HSE06 at r2SCAN's lattice predicts that an oxygen–copper defect pair (O_As–Cu_Ga) in zinc-blende GaAs (charge -1, C3v symmetry) has a mean distance from O to 3 Ga neighbours (for the defect's O, 64-site cell, one k-point) of 2.010 Å.